We ran DFT-LDA on a (114)-oriented surface of Nb7Ti [I4/mmm] and found that its workfunction is 4.77 eV.
We ran r2SCAN meta-GGA on a (101)-oriented surface of Co3Ge4Zr2 [Cmce] and found that its workfunction is 4.31 eV.
We ran r2SCAN meta-GGA on a (061)-oriented surface of Cu2Ga3Hf2 [Cmcm] and found that its workfunction is 4.29 eV.
We ran r2SCAN+rVV10 on a (3-1-21)-oriented surface of Chevrel-phase Mo3Se4 and found that its workfunction is 5.36 eV.
We ran r2SCAN meta-GGA on a (10-11)-oriented surface of CrN3Sr3 [P63/m] (spin-restricted) and found that its workfunction is 2.52 eV.
When a (100)-oriented surface of C7V8 [P4332] is calculated with DFT (PBEsol), the workfunction is 4.22 eV.
When a (101)-oriented surface of BaCd11 [I41/amd] is calculated with r2SCAN meta-GGA, the workfunction is 3.57 eV.
We ran r2SCAN meta-GGA on a (101)-oriented surface of HfN5Ti5 [C2/m] and found that its workfunction is 2.81 eV.